Formula & Space group & Theory & Result \\
\hline
tetragonal ZrMo₃C₄ & I4/mmm, #139 & r2SCAN meta-GGA & ρ 8.116 g cm⁻³; average nearest-neighbor distance 2.201 Å; lattice constant a 4.444 Å; lattice parameter c 8.850 Å; mean distance between the molybdenum site and the 6 closest atoms 2.215 Å \\
rhombohedral In₃Al₂NAs₄ & R3m, #160 & r2SCAN meta-GGA & ρ 5.067 g cm⁻³; average nearest-neighbor distance 2.363 Å; lattice constant a 4.044 Å; lattice parameter c 49.42 Å; mean distance between the arsenic site and the 4 closest atoms 2.533 Å \\